Simulation summary

crystal	symmetry	case	functional	remark	result
Nb8Ir(010) surface	Fmmm	9.7 Å thick film	r²SCAN+SOC	-	work function Φ 3.91 eV
SrLa2Ag2Al7	C2/m	Pb(Ag) center, substituted fraction x = 1/6	PBEsol	-	density of states N(E) averaged over approximately EF ± 0.4 eV 0.393 states/eV per atom
Ba5Nb4O15	P-3m1	Zr substituting for Nb (3-fold site), 1 in 4	r²SCAN	-	energy of substitution 1.47 eV
Rh2B	Pnnm	(001) surface, 4.7 Å film	r²SCAN	-	γ_surf 2.73 J m⁻²
HfCrAlC	P-6m2	Sn(Al) center (next to 6 Al and 6 Cr), substituted fraction x = 1/8	HSE06	-	density of states N(E) averaged over approximately EF ± 0.4 eV 0.235 states/eV per atom; DOS spin polarization near EF -4.29 %; net spin magnetic moment per cell 17.24 μB; maximum spin magnetic moment on a single atom 2.364 μB
MgYPdAu	-	slab model of the (110) surface, ~12 Å thick, outermost Au replaced by Cu	r²SCAN	-	work function Φ 3.29 eV
Y8InGa3O2	Pm	-	PBEsol	-	density of states N(E) averaged over approximately EF ± 0.4 eV 0.663 states/eV per atom; mixing enthalpy with respect to P21/m Y4In2O and P21/m Y4Ga2O 12.69 meV atom⁻¹
K4Au7Ge2	R-3m	Ga(Ge) center, substituted fraction x = 1/4	r²SCAN+SOC	-	density of states N(E) averaged over approximately EF ± 0.4 eV 0.231 states/eV per atom
Y10Ga3Bi3	P-62m	Ar(i)^0 center, 32 atoms per supercell	r²SCAN+SOC	-	density of states N(E) averaged over approximately EF ± 0.4 eV 0.652 states/eV per atom
SrNi2TeO6	R3	V(Te)^0 center, 40 atoms per supercell	PBEsol	doubtful: a label or description may not fit the structure that was computed	net spin magnetic moment per cell 2 μB; maximum spin magnetic moment on a single atom 1.326 μB
W3Mo	I4/mmm	-	r²SCAN	-	density of states N(E) averaged over approximately EF ± 0.4 eV 0.469 states/eV per atom
Ag2In3Bi(110) surface	Fmm2	7.4 Å thick film	SevenNet-l3i5 (machine-learned potential)	-	γ_surf 0.40 J m⁻²
MnIr3Al2	P-3m1	-	r²SCAN+SOC	-	density of states N(E) averaged over approximately EF ± 0.2 eV 0.307 states/eV per atom; maximum spin magnetic moment on a single atom 3.746 μB; largest magnitude of the atomic orbital moment μL 0.049 μB
Li2TiN2	P-3m1	neutral O interstitial, 45-atom cell, from the pure elements	SevenNet-0 (machine-learned potential)	-	E_f -0.38 eV
Tl2PtCl5Br	I4mm	-	BEEF-vdW	doubtful	directional harmonic mean hole mass ⟨1/mh*⟩⁻¹ 1.695 m_e
CdZn4S2Se3	Imm2	-	PET-OMat-S (machine-learned potential)	-	volume per atom 23.4 Å³ per atom